{"compound": "zinc-blende GaSb", "system": "chlorine substitutional on antimony, charge +2", "method": "r2SCAN", "Cl–Ga interatomic distance (2 closest Ga neighbours) [Å]": 2.61, "d(Cl–Ga) for the 3rd–4th nearest Ga atoms [Å]": 3.20}